Within GGA-PBEsol, LiAl2NbO6 [R3] is found to have a formation energy of -2.83 eV atom⁻¹.